DFT-PBEsol predicts that the band of the umbrella of GeH3 bonded to Ge (one mode per cell) at the reacting site after the step GeH4(g) → GeH3* + H* (at the two atoms of one dimer (bare Si and bare Ge)) on otherwise H-terminated Si(001)-2×1 (cell area 2.4 nm²) (remark: not checked against measurements; the product may have lower forms) has an infrared intensity (per cell, field normal to the surface) of 93 km/mol. r²SCAN+rVV10 gives the band of the bend of OH bonded to Si (mixed with the motion of the slab's own bonds; Si-O stretch of OH bonded to Si; one mode per cell) on amorphous SiO2 with 2.1 OSiMe3 and 2.1 OH per nm² (1.5 nm² cell) (remark: not checked against measurements; one small patch, and a learned potential made the glass) an infrared intensity (per cell, field normal to the surface) of 2.6 km/mol.